Calculated properties

Q: What does r2SCAN ΔSCF on HSE06 geometries give for a Zr atom (bonded to 6 O at 2.04 to 2.43 Å and 1 Zr at 3.28 Å; 2.0 Å from the defect's centre; 4.2 Å into the orthorhombic Hf0.5Zr0.5O2 from the interface) at an O vacancy (charge -2; 5.9 Å into the orthorhombic Hf0.5Zr0.5O2 from the interface) in a stack of o-Hf0.5Zr0.5O2(100) on a-SiO2 (remark: atoms' shifts narrowly missed their lab check; one small model of the interface; the alloy is an ordered stand-in)?
A: The Zr 3d core-level binding-energy shift relative to the mean line inside the defect-free orthorhombic Hf0.5Zr0.5O2 is -2.27 eV.

Task: estimate the HSE06-D3(BJ)//r2SCAN+rVV10 with a CCSD(T) cluster correction result for the reaction N-SiHCl2* + H → N-SiCl2* + H2 (hydrogen abstraction by a radical; following N-H* + SiHCl3 → N-SiHCl2* + HCl; the grafted Si is bonded to one NH of the surface) on β-Si3N4(0001) terminated with 6.0 NH2 and 6.0 NH groups per nm² (cell area 1.50 nm²) (remark: not checked against measurements).
Answer: net energy change from isolated reactants to isolated products -0.55 eV, pre-desorption reaction energy E_rxn (vs. separated reactants) -0.60 eV and desorption energy of the gas-phase product 0.05 eV

Q: What does LAK on r2SCAN geometries give for an O atom (neighbours Zn at 2.03 Å (which has 5 O), In at 2.05 Å (6 O), In at 2.14 Å (4 O); 3.57 Å from the defect) at an O vacancy with one H 3.0 Å away (charge -1; as H on metal; the missing O was bonded to 1 In, 1 Ga and 1 Zn; the metals nearest to the vacant site are Zn at 1.6 Å, In at 2.0 Å, Ga at 2.5 Å, Zn at 3.1 Å and Zn at 3.5 Å) in non-crystalline InGaZnO4 formed by cooling at 270 kelvin per picosecond (remark: such values missed their lab check; a learned potential made the glass; it may ionize in a larger cell; metals trap two of the electrons, and in HSE06 such forms are almost never as stable as charge +1; includes a lasting rearrangement of the glass)?
A: The ¹⁷O C_Q is 4.76 MHz and the η (EFG) is 0.07.

Q: What does r2SCAN give for Zn on Ga's site next to a vacancy of N in wurtzite GaN in P63mc (net spin 1 μB at charge +1 and 0 μB at charge 0) (remark: one charge is never the lowest (negative U); such barriers missed their lab check, and real ones can be far lower)?
A: The classical barrier to electron trapping by the defect in charge state +1, from configuration-coordinate curves is 0.39 eV and the classical hole trapping barrier from configuration-coordinate potential energy curves, defect charge 0 before capture is 0.07 eV.

Task: estimate the r2SCAN result for antisite aluminum on the nitrogen sublattice (Al_N) in aluminum nitride AlN (total spin moment of 1 μB in the -1 charge state and 0 μB in the -2 charge state) (remark: such values missed their lab check).
Answer: E(q = -1, Req of q = -2) − E(q = -1, Req of q = -1) 0.66 eV, electron–phonon coupling strength (Huang–Rhys factor) in charge state -1, from the geometry of charge state -2 12, effective mode energy in charge state -1, one-dimensional -1/-2 configuration coordinate 43 meV, E(q = -2, Req of q = -1) − E(q = -2, Req of q = -2) 0.65 eV, electron–phonon coupling strength (Huang–Rhys factor) in charge state -2, from the geometry of charge state -1 12 and effective mode energy in charge state -2, one-dimensional -1/-2 configuration coordinate 43 meV

Task: estimate the HSE06-D3(BJ)//r2SCAN+rVV10 result for the ligand transfer F* + AlCl(CH3)2 → Cl* + AlF(CH3)2, which hands Cl to a top Al atom (originally bonded to 5 F; already with 2 Cl in place of as many F) on fivefold-coordinated site on the α-AlF3 (01-12) surface (1.92 nm² supercell) (remark: not checked against measurements).
Answer: initial-state adsorption energy E_ads (negative values indicate binding) -2.16 eV

Q: What does ωB97X-D3(BJ) give for the encounter complex of the gas-phase protolysis MoOCl3 + CH3CH(CH3)OH → MoO(CH3CH(CH3)O)Cl2 + HCl (spin multiplicity 2)?
A: The H–Cl distance (bond formed in the reaction) is 2.48 Å and the MBO of the H–Cl bond that forms in the reaction is 0.03.

Q: What does HSE06 give for Pt on Si's site next to interstitial F in diamond cubic Si in Fd-3m (net spin 0 μB at charge +1 and 1 μB at charge 0, in a metastable form at charge 0) (remark: it has rearranged away from the named sites)?
A: The (+1/0) charge transition level above the VBM is 0.87 eV and the (+1/0) charge transition level below the CBM is 0.27 eV.

Q: What does HSE06-D3(BJ)//r2SCAN+rVV10 give for the reaction SiHCl3(g) → SiHCl2* + Cl* (dissociative adsorption; SiHCl2 goes to the Ge atom and Cl to the Ga atom) at the two atoms of one dimer (bare Ge and bare Ga) on otherwise H-covered Ge(001)-2×1 (2.56 nm² cell) (remark: not checked against measurements; its electronic state is in doubt)?
A: The reaction energy relative to the separated reactants is -1.43 eV.

Task: estimate the HSE06 result for Ga on Ti's site next to interstitial H in rutile TiO2 in P42/mnm (charge -1, spin 1/2, about C1 symmetry, nucleus: O with 3 Ti at 1.89 to 2.04 Å, 2.04 Å from the atom with the most spin).
Answer: p-orbital spin population in the atom's PAW sphere -0.007 electrons

Task: estimate the r2SCAN on HSE06 geometries result for nitrogen at the oxygen position adjacent to indium at the hafnium position (N_O–In_Hf) in monoclinic HfO2 in No. 14 (charge -1, spin 1/2, on the O site with 3 Hf at a mean 2.08 Å, about C1 symmetry, nucleus: Hf with 6 O at 2.04 to 2.25 Å and 1 N at 2.16 Å, 2.16 Å from the atom with the most spin) (remark: this charge is never the stable one; the isotropic part lacks core polarization).
Answer: isotropic hyperfine coupling constant of ¹⁷⁷Hf -25.9 MHz and axial part (A∥ − A_iso)/2 of the ¹⁷⁷Hf hyperfine tensor -0.67 MHz

Q: What does ωB97M-V/SMD//B3LYP-D4 give for the first transition state in the aqueous cleavage of the Si-O bond of Si(CH2OH)(OH)2-OSiH3 (a cluster model of a low-k film or a silane's monolayer) by water (helped by H3PO4) (3 further explicit waters, etchant at 1 mol/L, associative path; at this point: Si-O forms and H transfer) (remark: a structure keeps a stray imaginary mode)?
A: The Wiberg bond order between the central Si and the leaving O is 0.51, the charge of the central Si in Knizia's intrinsic atomic orbital scheme is 1.75 e, the IAO partial charge of the leaving oxygen atom is -1.01 e and the WBI of the forming Si–O bond is 0.48.

Q: What does B2GP-PLYP-D3(BJ)//ωB97X-D3(BJ) give for the gas-phase dissociative electron attachment e⁻ + BMe2(acac) → BMe2⁻ + acac (acac: acetylacetonato) (remark: not checked against measurements)?
A: The 0 K thermochemical limit for the reaction is 5.69 eV.

Q: What does r2SCAN+rVV10 give for the band of the up-and-down vibration of H bonded to three Ru (one mode per cell) at the reacting site before the step Br* + H* → HBr (earlier: HBr dissociates at a bond to H) on clean (0001) surface of ruthenium (1.0 nm² surface cell) (remark: not checked against measurements)?
A: The surface-normal component of the infrared intensity per cell is 0.3 km/mol.

Q: What does PBEsol give for a 5-atom tin cluster adsorbed on the α-cristobalite SiO2(101) surface bearing 2.4 trimethylsiloxy and 2.4 OH groups per nm² (lowest-lying isomer found, unreacted with the support) (remark: the same calculation in r2SCAN+rVV10 missed its lab check; may include a change of the surface itself; includes a change of depth between the clusters; a cluster changed between flat and heaped in this method; the flat form isn't level)?
A: The binding energy relative to separate adsorbed clusters of 3 and 2 atoms (positive if bound) is 4.27 eV.

Task: estimate the G0W0@ωB97X-D3(BJ)//ωB97X-D3(BJ) result for gaseous TeCl(OtBu) (name: (tert-butoxo)chlorotellurium) (remark: not checked against measurements).
Answer: binding energy of occupied level 14 counted down from the HOMO, degenerate levels counted once 20.1 eV, binding energy of occupied level 15 counted down from the HOMO, degenerate levels counted once 22.7 eV, binding energy of occupied level 16 counted down from the HOMO, degenerate levels counted once 25.1 eV, binding energy of occupied level 17 counted down from the HOMO, degenerate levels counted once 25.1 eV and binding energy of occupied level 18 counted down from the HOMO, degenerate levels counted once 30.8 eV

Task: estimate the r2SCAN result for interstitial Li in PbZrO3 in Pbam (remark: this charge state isn't settled).
Answer: Bader charge of the Li atom in charge state -1 0.87 e

Task: estimate the G0W0 from r2SCAN + r2SCAN relaxation energies result for rhenium at the zirconium position (Re_Zr) in tetragonal O4 Si1 Zr1 in No. 141 (remark: spin-orbit coupling matters here, and is left out; less sure for a partly filled d or f shell; a charge may not be stable; the carriers may be the host's own; the host's gap may be too narrow; not converged with the cell's size; not checked against measurements).
Answer: (−2/−3) charge transition level above the VBM 6.80 eV

Q: What does r2SCAN+rVV10//rev-vdW-DF2 give for H2* → 2 H* on Al/Co-terminated CoAl(110) at 7.7 Cl nm⁻² precoverage (supercell area of 0.91 nm²) (remark: not checked against measurements; it may split as it lands; the slab's lower magnetic state isn't used)?
A: The reaction energy E_rxn, non-interacting separate adsorbates is -1.29 eV.

Task: estimate the r2SCAN+rVV10//rev-vdW-DF2 result for the surface dissociation step CH3CH(CH2)NCHCNC(CH3)CH3* + * → CH3CH(CH)NCHCNC(CH3)CH3* + H* on Co/Si-terminated CoSi2(110) (remark: not checked against measurements).
Answer: reaction energy E_rxn, non-interacting separate adsorbates -0.01 eV

Q: What does CCSD(T)//ωB97X-D3(BJ) give for the gas-phase dissociative electron attachment e⁻ + SiF3(NHtBu) → SiF2(NHtBu)⁻ + F (remark: not checked against measurements)?
A: The 0 K thermochemical limit for the reaction is 5.33 eV.

Task: estimate the r2SCAN+rVV10//rev-vdW-DF2 result for H2 adsorbed on Ru/Si-terminated CsCl-type RuSi(110) precovered with 15.4 F per nm² (supercell area of 0.97 nm²) (remark: the same calculation in rev-vdW-DF2 missed its lab check on clean surfaces; the surface itself rearranges; the layer rearranges into a lower form than its reference; an adsorbed state may be short-lived; the layer has a lower arrangement that the search missed; the search may have missed a lower arrangement of the layer; may include a further rebuilding of the surface; the layer is metastable).
Answer: E_ads (negative if bound) 0.31 eV and adsorption energy penalty vs. the clean surface (positive = weaker binding) 0.80 eV

Q: What does r2SCAN ΔSCF on r2SCAN+rVV10 geometries give for a C atom (in CH3; bonded to 3 H, and to Si of the surface) of reacted InMe3 (split into CH3In (on C and Si), CH3 (on Si) and CH3 (on C)) on clean 4H-SiC (11-20) (coverage = 0.93/nm2) (remark: its lab check passed, but had no case like this; other products may be lower)?
A: The C 1s BE (vs. E_vac of the adsorbate-free surface, one-point calibration to experiment) is 288.70 eV, the XPS chemical shift of C 1s from the substrate component is 0.89 eV, the C 1s XPS shift due to initial-state effects, measured from the substrate's own peak is -0.30 eV and the screening component of the substrate-referenced carbon 1s binding-energy shift is 1.19 eV.

Q: What does r2SCAN give for a vacant O site near the interface of the ZrO2/SiO2 stack on the (001) face of Si (2.3 Å into a-SiO2 from interface 3, where SiO2 meets ZrO2 (second interface), site with 2 bonds to Si) (remark: one site in one model; one charge is only metastable; includes a wider rearrangement of the stack; not converged with the cell's size; the same calculation in HSE06 missed its lab check)?
A: The +2/0 trap level above the silicon valence band edge is -0.39 eV.